Computed values

r²SCAN gives hexagonal HfNiGa [#189] a Ni–Ga nearest-neighbor distance of 2.45 angstrom and a Hf–Ni nearest-neighbor distance of 2.68 angstrom.
r²SCAN gives orthorhombic LaPdZnAl<sub>2</sub> [#44] an unscreened Drude plasma frequency ħω_p of 4.78 eV, a minimum principal-axis bare plasma energy ħω_p,min of 4.35 eV, a first (lowest) plasmon energy of 12.67 eV, a localized surface plasmon resonance quality factor −ε<sub>1</sub>/ε<sub>2</sub> at 633 nm of 0.47, a solar absorptance at zero transmittance of 36 % and a visible light transmittance of a 10 nm film of 31 %.
r²SCAN gives hexagonal SmAuGe [#186] an Au–Ge nearest-neighbor distance of 2.60 angstrom and a Sm–Ge nearest-neighbor distance of 3.05 angstrom.
r2SCAN+U shifted to the HSE06 gap gives monoclinic Zn<sub>2</sub>Mn(PO<sub>4</sub>)<sub>2</sub> [#14] a refractive index at 589 nm at 59° to the c axis of 1.64, a refractive index for 589 nm light polarised parallel to the b-axis of 1.67 and a n (λ = 589 nm, E at 29° to a) of 1.67.
r²SCAN gives orthorhombic CrPd<sub>5</sub>Cu<sub>2</sub> [#55] a plasma frequency ω<sub>p</sub> of 4.34 eV, an rms electron group velocity at E<sub>F</sub> of 4.52 ×10⁵ m/s, a resistivity–mean free path product (ρλ) of 13.9 ×10⁻¹⁶ Ω m², a min. plasma freq. of 3.80 eV, a maximum plasma energy ħω_p of 4.96 eV and a ρ × λ (best axis) of 11.6 ×10⁻¹⁶ Ω m².
r²SCAN gives orthorhombic Ca<sub>2</sub>RhIrGa [#44] a V/N of 20 Å^3/atom.
r²SCAN gives Ni2InGe [P21/m] (remark: metallic, and in good metals electrons carry most of the heat) a Pugh ratio (K/G) of 2.54, a longitudinal speed of sound of 4.76 km/s, a shear-wave speed c<sub>s</sub> of 2.42 km/s, an average sound velocity of 2.71 km/s, a Debye characteristic temperature of 326 K and a theoretical minimum κ<sub>L</sub> of 0.87 W/mK.
r²SCAN gives Y5Pd4Ge6 [Immm] a mean Bader atomic volume of yttrium of 15.7 Å^3, a mean Bader atomic volume of palladium of 21.7 Å^3 and a mean Bader atomic volume of germanium of 21.7 Å^3.
r2SCAN+rVV10 shifted to the HSE06 gap predicts that monoclinic NiZrSnS<sub>3</sub> [#11] has a theoretical onset–gap separation (E<sub>onset</sub> − E<sub>gap</sub>) of 0.38 eV, a photon energy at which the direct absorption coefficient reaches 10 μm⁻¹ of 1.68 eV, an optical absorption coefficient for vertical transitions at a wavelength of 589 nm of 27 per μm and a maximum theoretical PV efficiency for a 0.5-micrometer-thick absorber (direct absorption only) of 18.9 %.
r2SCAN+U gives triclinic Cu<sub>2</sub>NbV<sub>3</sub>(PO<sub>4</sub>)<sub>6</sub> [#1] an electron effective mass for density of states calculations of 13 m_e, an electron effective density of states (Nc) at 300 K of 1.2e+21 cm^-3, an energy offset of the next same-spin conduction band of 0.19 eV, an exchange splitting between the conduction band minima of the two spin channels of 1.78 eV, a hole effective mass m<sub>h</sub>* of 43 m_e and a hole DOS mass m<sub>dh</sub> of 12 m_e.
r²SCAN predicts that CsLiRuF6 [P312] has a F-site V<sub>zz</sub> of 13.0 ×10²¹ V/m² and a F quadrupolar asymmetry parameter η<sub>Q</sub> of 0.25.
r2SCAN+rVV10 gives PbN2I2 [C2/m] an I 5p PDOS per atom integrated over occupied states of 5.2 and an occupied I 5p band center relative to the valence band maximum of -1.30 eV.
r²SCAN predicts that monoclinic yttrium oxyfluoride (YOF) [#14] has an Y-site V<sub>zz</sub> of 3.53 ×10²¹ V/m², an Y quadrupolar asymmetry parameter η<sub>Q</sub> of 0.92, an O-site V<sub>zz</sub> of 0.81 ×10²¹ V/m², an O quadrupolar asymmetry parameter η<sub>Q</sub> of 0.10, an absolute value of eQV_zz/h at the oxygen nucleus of 0.504 MHz and a highest-frequency O NQR line of 0.151 MHz.
r²SCAN predicts that tetragonal Sr<sub>2</sub>InSn [#123] has an unscreened Drude plasma frequency ħω_p of 5.06 eV, a minimum principal-axis bare plasma energy ħω_p,min of 4.71 eV, a first (lowest) plasmon energy of 10.84 eV, a localized surface plasmon resonance quality factor −ε<sub>1</sub>/ε<sub>2</sub> at 633 nm of 1.0, a solar absorptance at zero transmittance of 33 % and a visible light transmittance of a 10 nm film of 46 %.
HSE06 predicts that monoclinic KNbS<sub>6</sub> [#9] has a theoretical minimum vertical gap between the valence and conduction bands of 2.66 eV and a theoretical band-gap energy (incl. SOC) of 2.60 eV.
r²SCAN gives monoclinic KAgHfSeS<sub>2</sub> [#11] an electron band mass of 0.87 m_e.
r²SCAN predicts that rhombohedral Ag<sub>6</sub>Se<sub>2</sub>ClF [#146] has an electron effective mass for density of states calculations of 0.40 m_e, an electron effective density of states (Nc) at 300 K of 6.2e+18 cm^-3, an energy separation to the next conduction band of 2.46 eV, a hole effective mass m<sub>h</sub>* of 2.1 m_e, a hole DOS mass m<sub>dh</sub> of 7.9 m_e and an effective valence band density of states (300 K) of 5.6e+20 cm^-3.
r²SCAN predicts that monoclinic CaYb(CN<sub>2</sub>)Br<sub>2</sub> [#8] has an E<sub>f</sub> of -1.5 eV per atom.
r²SCAN gives cubic HfFeCoSn [#216] an E<sub>f</sub> of -0.2 eV per atom.
r²SCAN gives cubic Ni<sub>2</sub>ZnGa [#225] a λ<sub>dip</sub> (reflectance) of 420 nm and a reflectivity at the dip of 26 %.
r2SCAN+rVV10 gives Rb4La3AcSe8 [R-3m] a La–Se nearest-neighbor distance of 3.04 angstrom, an Ac–Se nearest-neighbor distance of 3.10 angstrom and a Rb–Se nearest-neighbor distance of 3.43 angstrom.
r2SCAN+rVV10 gives La2YCoBi [No. 123] an absorption cross section per particle volume (C<sub>abs</sub>/V) for a small sphere immersed in water, 400 to 700 nm of 13 μm²/μm³ and an absorption cross section per particle volume (C<sub>abs</sub>/V) for a small sphere immersed in water, 700 to 1350 nm of 6.3 μm²/μm³.
r²SCAN predicts that tetragonal Pd<sub>3</sub>Cu<sub>2</sub>Ag [#123] has a palladium 4d density of states at the Fermi energy per eV per palladium atom of 0.50, a copper 3d density of states at the Fermi energy per eV per copper atom of 0.25 and a silver 4d density of states at the Fermi energy per eV per silver atom of 0.063.
r²SCAN predicts that K3PtIn3O8 [R-3m] has an effective mass of conduction electrons within the a–b plane of 0.74 m_e and an electron effective mass along c of 1.7 m_e.